Simulation summary

According to derived from HSE06, and from the study of self-trapping (r2SCAN+rVV10, with the carrier's self-interaction removed), KH2S3 (P1) has a calculated band gap Eg less the depth of the STH state of 1.60 eV.

According to r²SCAN, the (114) surface of W2ReFeB3 (Cmcm) has a work function φ of 4.80 eV.

At the HSE level, Hf2TeS3 (P-3m1, #164) shows a calculated direct band gap of 0.81 eV and a calculated Eg (with SOC) of 0.49 eV.

At the PET-MAD corrected by r2SCAN, by classical dynamics level, BiCu3S3 (P212121) (element: Cu, temperature: 600, vacancies: 4) shows a log10 Cu self-diffusivity (or upper limit) in MD simulations with a DFT-corrected force field at T = 600 K and 4% Cu-site vacancy concentration of -5.65 cm²/s, a log₁₀ of the MD-simulated 600 K Cu ionic conductivity σ (Cu vacancy fraction 4%, DFT-corrected machine-learning potential, may be an upper limit) of -0.50 S/cm and a Cu diffusion activation energy Ea (4% of Cu sites vacant, MD with a DFT-corrected MLIP) of 0.30 eV.